Simulation summary

crystal, space group, theory, calculated band gap [eV]
PtPuBr₆, "C2/m, no. 12", hybrid DFT (HSE06), 1.16